orthorhombic Co2ScSi [Cmcm]
functional: DFT-r2SCAN
E_f: -0.51 eV per atom

tetragonal SnBaAs2 [I-42d]
functional: DFT-r2SCAN
E_f: -0.74 eV per atom

rhombohedral Zn7Hg8GdPSe8S7 [R3m]
functional: r2SCAN+rVV10
E_f: -0.55 eV per atom

rhombohedral NbTlF6 [R-3]
functional: r2SCAN+rVV10
E_f: -3.12 eV per atom

orthorhombic Ca2PbO4 (calcium plumbate) [Pbam]
functional: DFT-HSE06
E_f: -2.14 eV per atom

orthorhombic In2Pd11Ti7 [Imm2]
functional: DFT-r2SCAN
E_f: -0.60 eV per atom

trigonal Ir2YO6 [P-31m]
functional: DFT-r2SCAN
E_f: -1.66 eV per atom

orthorhombic Mg4PoSe3 [Pmn21]
functional: r2SCAN+rVV10
E_f: -1.26 eV per atom

monoclinic In2PtO4 [P21/c]
functional: r2SCAN+rVV10
E_f: -1.41 eV per atom

monoclinic HfGeSe4 [P21/c]
functional: r2SCAN+rVV10
E_f: -0.83 eV per atom

trigonal Sc15RbTe16 [P-3m1]
functional: r2SCAN+rVV10
E_f: -1.31 eV per atom

cubic Ti7N8 [Fm-3m]
functional: DFT-r2SCAN
E_f: -1.84 eV per atom